Calculated properties

According to DFT-LDA, ZnAgLiBr4 in I-4, no. 82 has a heat of formation of -1.12 eV atom⁻¹.

According to r2SCAN+rVV10, RhIrBaB2 in F222, no. 22 has a N(E) within ~0.4 eV of EF of 0.249 states/eV per atom.

At the HSE03 level, CdZnAg2 in I-4m2, no. 119 shows a N(E) within ~0.2 eV of EF of 0.227 states/eV per atom and an average electron speed at the Fermi level of 12.99 10⁵ m/s.

According to rVV10+U, PtErP in F-43m, no. 216 (remark: without LO-TO splitting) has a highest phonon wavenumber at q = 0 (without LO–TO splitting) of 172 cm-1.

At the HSE level, Cd2STe in R3m, no. 160 (remark: without LO-TO splitting) shows a highest phonon wavenumber at q = 0 (without LO–TO splitting) of 286 cm-1.

According to WC, BaSrSeTe in R3m has a hole effective mass (harmonic mean over directions) of 0.391 m_0, a Voigt–Reuss–Hill shear modulus of 22.76 GPa, a Young's modulus (Voigt–Reuss–Hill average) of 57.23 GPa, a stiffness matrix element C11 of 67.66 GPa and a stiffness matrix element C12 of 20.98 GPa.

According to GGA-PBEsol, RbNaMg2As2 in P4mm (remark: doubtful) has a mean electronic dielectric constant ε∞ of 7.868, a mean κ_lat (T = 300 K) of 1.453 W/mK, a phonon thermal conductivity perpendicular to the c-axis at 300 K of 1.943 W/mK, a lattice contribution to the c-axis thermal conductivity at 300 K of 0.472 W/mK, an orientation-averaged phonon thermal conductivity at 300 K for isotopically pure material of 1.475 W/mK and a long-wavelength index of refraction (isotropic average) of 2.805.

According to r²SCAN, Ag5In in R32 (remark: without LO-TO splitting) has a highest phonon wavenumber at q = 0 (without LO–TO splitting) of 160 cm-1.

According to GGA-PBEsol, MnSb2 in I4/mcm, no. 140 has a compression modulus of 71 GPa.

According to vdW-DF3-opt2, rocksalt InSe in Fm-3m, no. 225 (+0.75% (001) biaxial strain) has a calculated VBM–CBM gap of 0.00 eV. In the lab, unstrained InSe (γ (InSe-I)) shows a band gap of 1.27 eV (298 K).

At the GGA-PBEsol level, YNaSTe in Cmmm shows a polycrystalline shear wave velocity of 2.688 km s⁻¹ and a θD^el of 301.2 K.

According to r²SCAN, CaSr2S3 in P-3m1, no. 164 has a length of lattice vector a of 4.191 Å, a unit-cell parameter c of 10.28 Å, a density of 3.309 g/cc, an average nearest-neighbour interatomic distance of 2.948 Å and an average distance from Sr to its 6 nearest neighbors of 2.999 Å.